Simulation summary

| crystal | symmetry | method | energy of formation [eV/atom] |
|---|---|---|---|
| La2CoIr3B4C2 | P42/mcm | MACE-MPA-0 (machine-learned potential) | -0.56 |